Simulation summary

[HSE] Si vacancy near the interface of HfO2/SiO2 on Si0.5Ge0.5(001) pseudomorphically strained to Si, 7.4 Å into the Si0.5Ge0.5 from interface 1, the upper (001) face of Si0.5Ge0.5 against SiO2, site bonded to 4 Si (remark: one site in one model; shallow levels aren't counted; the defect moves or rebonds away from this site; its rebonding leaves an atom further out short of a bond): stable charge with the Fermi level at the VBM of Si0.5Ge0.5 = 1 e, stable charge with the Fermi level at the CBM of Si0.5Ge0.5 = -2 e